{"formula": "trigonal Zn2LaAs2", "sg": "P-3m1, No. 164", "xc": "r2SCAN meta-GGA", "interband part of Im ε(ω) at a photon energy of 0.5 eV": 6.8, "interband part of Im ε(ω) at a photon energy of 0.75 eV": 6.4, "interband part of Im ε(ω) at a photon energy of 1 eV": 16, "interband part of Im ε(ω) at a photon energy of 1.25 eV": 9.1, "interband part of Im ε(ω) at a photon energy of 1.5 eV": 6.5, "interband part of Im ε(ω) at a photon energy of 2 eV": 11}
{"formula": "tetragonal Re3Ce2Si5", "sg": "P4/mnc, No. 128", "xc": "r2SCAN meta-GGA", "d ln M/d ln V": 9.44, "inverse volume compressibility [GPa]": 152}
{"formula": "monoclinic AlCuAgF6", "sg": "C2/c, No. 15", "xc": "r2SCAN+U", "magnetization M [Bohr magnetons per atom]": 0.00}
{"formula": "cubic Pu2La2O7", "sg": "Fd-3m, No. 227", "xc": "r2SCAN shifted to the HSE06 gap", "refractive index in the long-wavelength limit": 2.08, "high-frequency dielectric constant ε∞": 4.34, "index of refraction at 589 nm": 2.15, "Abbe value": 18, "direct absorption edge (α = 1 μm⁻¹) [eV]": 3.09, "calculated absorption onset relative to the band gap [eV]": 0.14}
{"formula": "CaTa2Rh3", "sg": "P4/mmm", "xc": "r2SCAN meta-GGA", "volume-specific absorption cross-section σ_abs/V of a small sphere in H₂O (400–700 nm) [μm²/μm³]": 13, "volume-specific absorption cross-section σ_abs/V of a small sphere in H₂O (700–1350 nm) [μm²/μm³]": 5.7}
{"formula": "C9H12O8Zn", "sg": "P-1", "xc": "r2SCAN+rVV10", "elastic shear modulus [GPa]": 8.4, "elastic modulus [GPa]": 22.4, "ν": 0.34, "density [g/cc]": 1.92, "inverse volume compressibility [GPa]": 19.2, "universal anisotropy index (5G_V/GR + KV/KR − 6)": 8.6}
{"formula": "monoclinic TaAlBaO5", "sg": "C2/c, No. 15", "xc": "r2SCAN meta-GGA", "avg. Bader vol. (Ba) [Å^3]": 23.1, "avg. Bader vol. (Al) [Å^3]": 3.7, "avg. Bader vol. (Ta) [Å^3]": 9.0, "avg. Bader vol. (O) [Å^3]": 15.4}
{"formula": "tetragonal Pd2RhCaB", "sg": "P4/mmm, No. 123", "xc": "r2SCAN meta-GGA", "size of the B NMR quadrupolar coupling CQ [MHz]": 0.372, "highest B NQR frequency [MHz]": 0.186}